Calculated properties

Y2CoMnO6 (space group R-3) was studied in PBEsol, where its bulk elastic modulus equals 209 GPa.
Within HSE06+D3, the hafnium zirconium tin sulfide HfZrSn2S8 (space group P2/m, No. 10) (shear strain of +2.25% between the [100] and [010] directions) is found to have a calculated lowest direct band-gap energy E_dir of 1.687 eV, an E(ε) − E(0) of 1.499 meV/atom and a shear component of the stress tensor of 0.909 GPa.